Calculated properties

We ran DFT-LDA on SnPbSi2O8 (space group Cmm2) and found that its electron effective mass is 0.23 m_e.

We ran hybrid DFT (HSE06) on Sc3In3AlN7 (space group R3m) and found that its electron effective mass is 0.63 m_e.

We ran DFT (r2SCAN) on Pb2SSe (space group P-4m2) (remark: doubtful) and found that its electron effective mass is 0.49 m_e.

When CaGeTe2 (space group Pm) is calculated with SCAN+rVV10 (remark: doubtful), the electron effective mass is 0.21 m_e.

We ran MGGAC on CuAgV2O6 (space group R3) (remark: doubtful) and found that its electron effective mass is 2.10 m_e.

We ran r2SCAN-L on SnHfO3 (space group R3m) and found that its electron effective mass is 0.41 m_e.

We ran DFT (PBEsol) on Rb4OCl2 (space group I4/mmm) and found that its electron effective mass is 0.42 m_e.

We ran DFT (PBEsol) on Na2Li2Cl3Br (space group P4/mmm) and found that its electron effective mass is 0.39 m_e.

When KAgZn3O4 (space group Cm) is calculated with DFT (r2SCAN), the electron effective mass is 0.26 m_e.

When CsYHgBr6 (space group P312) is calculated with MGGAC, the electron effective mass is 1.04 m_e.

When RbGaPH (space group P3m1) is calculated with DFT (PBEsol), the electron effective mass is 0.14 m_e.

When Al2S2ClBr (space group Cm) is calculated with r2SCAN+D3(BJ) (remark: doubtful), the electron effective mass is 0.52 m_e.

We ran hybrid DFT (HSE06) on Mg2Cd2TeS3 (space group Pm) and found that its electron effective mass is 0.21 m_e.

When Mg2PbGeSb4 (space group I-4) is calculated with DFT (r2SCAN) (remark: doubtful), the electron effective mass is 0.04 m_e.

When SrGa4S7 (space group C2/c) is calculated with r2SCAN+D4, the electron effective mass is 0.33 m_e.

When MgZn3W4O16 (space group P2) is calculated with DFT-LDA, the electron effective mass is 1.36 m_e.

We ran vdW-DF-cx on ScAlO3 (space group Pmc21) and found that its electron effective mass is 1.52 m_e.

When Ti3Pt3Ge2C (space group I-4m2) is calculated with TASK, the electron effective mass is 0.34 m_e.

We ran r2SCAN+rVV10 on InFeF6 (space group P-1) (remark: doubtful) and found that its electron effective mass is 8.52 m_e.

When CaGaAlS4 (space group Cmcm) is calculated with DFT-LDA, the electron effective mass is 0.46 m_e.

When SrMg2AsP (space group P-3m1) ((2,2) superlattice) is calculated with DFT (PBEsol), the electron effective mass is 0.38 m_e.

When Cs2NaScH6 (space group Fm-3m) is calculated with DFT (PBEsol), the electron effective mass is 0.83 m_e.

We ran DFT-LDA on MgTlBiCl6 (space group P312) (remark: doubtful) and found that its electron effective mass is 0.81 m_e.

When GaScGe2O7 (space group C2) is calculated with DFT (PBEsol), the electron effective mass is 0.37 m_e.

We ran revTPSS on Mg5CdTeS2Se3 (space group Pmm2) and found that its electron effective mass is 0.29 m_e.

When HgMg3Se3Te (space group P3m1) is calculated with DFT (PBEsol), the electron effective mass is 0.10 m_e.

We ran DFT (r2SCAN) on Cs2HgIBr3 (space group Immm) and found that its electron effective mass is 0.54 m_e.

When Li2SrSe2 (space group P-3m1) is calculated with TASK, the electron effective mass is 0.63 m_e.

When Sb2O2Se (space group I4/mmm) is calculated with DFT (r2SCAN) (remark: doubtful: the gap is so narrow that the bands may be inverted), the electron effective mass is 0.20 m_e.

We ran hybrid DFT (HSE06) on Mg2LiGaS4 (space group I-42m) and found that its electron effective mass is 0.30 m_e.

When Sc2CF2 (space group P-3m1) is calculated with DFT (PBEsol), the electron effective mass is 0.60 m_e.

We ran DFT (r2SCAN) on Al6N5As (space group P31m) and found that its electron effective mass is 0.28 m_e.